{"compound": "Ba2 F6 Zn1", "space_group": "P-3m1, no. 164", "method": "DFT-PBEsol", "conduction-band effective mass [m₀]": 0.48}